Compound; Space group; System; Functional; Calculated band gap [eV]; lab value
rock salt SnSe; -; at 2 GPa; WC; 0.0; SnSe (B29, Pnma) at ambient pressure: band gap 0.88 eV
RbK2P (rubidium potassium phosphide); Fm-3m; -; DFT-PBEsol; 1.0; -